ordered P₂Se₂.₇₅S₀.₂₅ (space group P1, No. 1) / PBE0-1/3 (remark: doubtful: it includes the strain energy of another functional's geometry) / mixing energy relative to P₂S₃ and P₂Se₃ in the P21/c structure: -1.339 meV atom⁻¹
ordered P₂Se₀.₅S₂.₅ (space group P1, No. 1) / HSE06+D3 / mixing energy relative to P₂S₃ and P₂Se₃ in the P21/c structure: 1.704 meV atom⁻¹